[revPBE] orthorhombic WNb3O8 [#21] (remark: doubtful: the cell and its end members may not have kept one structure): mixing enthalpy with respect to I41/amd NbO2 and I41/amd WO2 = -12.93 meV per atom